First-principles data

crystal	system	functional	remark	result
gaseous B(SMe)3⁻	doublet, anion of: tris(methanethiolato)borane	ωB97X-D3(BJ)	the ion is at best metastable	shortest B–S bond length (central atom to ligand) 1.858 Å; longest center-to-ligand B–S distance 1.872 Å; narrowest S–B–S angle 115 deg; largest ∠S–B–S 118 deg
oxygen vacancy containing a single hydrogen atom, low-density amorphous InGaZnO₄, 4.75 g/cc	site average, EF at the conduction-band edge, referenced to ½O₂ and ½H₂	HSE06 (relaxed in HSE06)	a learned potential made the glass; not checked against measurements; some of its traps are shallow in r2SCAN, and may ionise in a larger cell	formation energy in charge state -1 3.90 eV